DFT results

We ran vdW-DF-cx on thallous fluoride (TlF) (P4/nmm) and found that its density is 8.86 g/cm³ and its energy above competing phases is -196 meV/atom. Measurements on TlF (orthorhombic, Pbcm) find a density of 8.36 g/cm³.

We ran DFT (r2SCAN) on ScIr3B2 (P6/mmm) (remark: the magnetic order is undecided) and found that its largest atomic moment is 0.25 μB, its magnetisation is 0.00 T, its size of the spin polarisation at Fermi level is 0.0 % and its lead of parallel spins over the best other order is -1 meV per magnetic atom.

When Cu2KSb4 (Fddd) is calculated with r2SCAN+rVV10, the net magnetic moment is 0.00 μB/atom.

When CoNi2RbO6 (P-31m) (temperature: 300) is calculated with r2SCAN+U, the lattice thermal conductivity in its best direction at 300 K by the Boltzmann equation in r2SCAN+U is 60.04 W/(m K), the lattice thermal conductivity in r2SCAN+U at 300 K in the worst direction is 1.84 W/(m K), the ratio of the lattice thermal conductivity in r2SCAN+U at 300 K in the best direction to that in the worst is 32.7, the mean lattice thermal conductivity with one isotope of each element at 300 K by the Boltzmann equation in r2SCAN+U is 45.25 W/(m K), the mean width of the phonons, as a share of their frequency, in r2SCAN+U at 300 K is 0.6 % and the share of the heat-carrying phonons' scattering that is by four-phonon collisions at 300 K by the Boltzmann equation in r2SCAN+U is 8 %.

When Mg3SrSb2H2 (P-3m1) is calculated with DFT (r2SCAN), the calculated least direct gap is 1.86 eV.

When TaOIBr (C2/m) is calculated with r2SCAN+rVV10, the density is 6.67 g/cm³, the energy above competing phases is 8 meV/atom and the cohesive energy is 5.16 eV/atom.

When ReMo3 (Fm-3m) is calculated with DFT (r2SCAN), the lowest plasma frequency of any direction is 8.56 eV, the highest plasma frequency of any direction is 8.56 eV, the root-mean-square Fermi velocity is 7.13 10⁵ m/s, the resistivity times mean free path is 5.1 10⁻¹⁶ Ω m², the resistivity times mean free path, along the best axis is 5.1 10⁻¹⁶ Ω m² and the resistivity times mean free path, along the worst axis is 5.1 10⁻¹⁶ Ω m².

We ran PET-MAD corrected by r2SCAN, by heating in classical dynamics on WTa2K2O9 (P31m) (temperature: 800) and found that its temperature of its mean structure's first change of symmetry in dynamics under a potential corrected by DFT is 325 K.